{"formula": "Hf3S4SeTe", "sg": "#8", "case": "ultrathin sheet, number of layers: 2", "xc": "r2SCAN+D3(BJ)", "remark": "doubtful", "ionisation energy [eV]": 5.38}
{"formula": "Sr2CaMg3", "sg": "#123", "xc": "r2SCAN", "calculated VBM–CBM gap [eV]": 0.00}
{"formula": "calcium monoaluminate", "sg": "#11", "case": "rhenium at the aluminum position (site 1 of 2), 1 out of 8", "xc": "r2SCAN", "lattice parameter a [Å]": 5.669, "b-axis length [Å]": 3.800, "unit-cell parameter c [Å]": 7.062, "average of the 6 shortest interatomic distances from the doping site [Å]": 2.072, "ΔV_atom/V_atom [%]": 3.062}
{"formula": "BaPbZr2O6", "sg": "#8", "xc": "r2SCANh", "calculated largest gap near E_F [eV]": 4.769, "calculated highest occupied to lowest unoccupied eigenvalue gap [eV]": 4.769}